orthorhombic Zn4SSe2Te (Amm2, No. 38), point defect Zn(i)^0, 32 atoms per supercell by DD-RSH-CAM => calculated largest eigenvalue gap in the neighborhood of the Fermi level 1.506 eV, calculated energy gap between occupied and unoccupied states 1.506 eV
La2PdAgGe2 (P-6m2), (11-20) surface, 6.6 Å film by WC => WF 3.52 eV
monoclinic Sn3Se4 (tin selenide) (C2/m, No. 12), (110) facet, 3.8 Å slab by LDA (remark: doubtful: it includes the strain energy of another functional's geometry) => surface energy per unit area 0.52 J m⁻²
VCl3 (C2/m), sheet, 1 layer by PBEsol+DMFT => highest long-lived on-site d-electron moment in the paramagnetic (PM) phase 2.021 Bohr magnetons, largest unscreened (instantaneous) d-shell local moment 2.252 Bohr magnetons